* BaCrTe<sub>3</sub> (No. 57): r2SCAN+rVV10 N(E<sub>F</sub>) including spin-orbit coupling 0.21 per eV per atom
* Ca2Pt4Ga3Si (P-4m2): DFT-r2SCAN N(E<sub>F</sub>) including spin-orbit coupling 0.46 per eV per atom
* ZrNbTe<sub>3</sub> (No. 12): r2SCAN+rVV10 N(E<sub>F</sub>) including spin-orbit coupling 0.31 per eV per atom
* ScHf<sub>6</sub>N (No. 15): DFT-r2SCAN N(E<sub>F</sub>) including spin-orbit coupling 0.69 per eV per atom, cohesive energy with SOC 6.13 eV per atom
* AuSn (No. 70): DFT-r2SCAN N(E<sub>F</sub>) including spin-orbit coupling 0.47 per eV per atom
* C15 EuIr<sub>2</sub>: DFT-r2SCAN N(E<sub>F</sub>) including spin-orbit coupling 1.54 per eV per atom
* Au<sub>3</sub>SnBi<sub>2</sub> (No. 63): r2SCAN+rVV10 N(E<sub>F</sub>) including spin-orbit coupling 0.40 per eV per atom
* NiAu<sub>5</sub>Zn<sub>6</sub> (No. 71): DFT-r2SCAN N(E<sub>F</sub>) including spin-orbit coupling 0.27 per eV per atom
* Ba2AuZn (R3m): r2SCAN+rVV10 N(E<sub>F</sub>) including spin-orbit coupling 0.92 per eV per atom
* V<sub>11</sub>Pt (No. 71): DFT-r2SCAN N(E<sub>F</sub>) including spin-orbit coupling 1.02 per eV per atom, cohesive energy with SOC 4.87 eV per atom
* Ca<sub>3</sub>CoIn<sub>3</sub>Sn<sub>2</sub> (No. 189): DFT-r2SCAN N(E<sub>F</sub>) including spin-orbit coupling 0.24 per eV per atom
* Na<sub>2</sub>U<sub>2</sub>HfTe<sub>6</sub> (No. 12): r2SCAN+rVV10 N(E<sub>F</sub>) including spin-orbit coupling 0.14 per eV per atom
* Li4Y3ThS8 (R-3m): DFT-r2SCAN N(E<sub>F</sub>) including spin-orbit coupling 0.23 per eV per atom
* Sc<sub>7</sub>Te (No. 63): DFT-r2SCAN N(E<sub>F</sub>) including spin-orbit coupling 0.97 per eV per atom
* Sr2IrPt3Ga4 (P-4m2): DFT-r2SCAN N(E<sub>F</sub>) including spin-orbit coupling 0.38 per eV per atom
* Mg<sub>2</sub>TaRh<sub>5</sub>B<sub>2</sub> (No. 127): DFT-r2SCAN N(E<sub>F</sub>) including spin-orbit coupling 0.24 per eV per atom, cohesive energy with SOC 5.57 eV per atom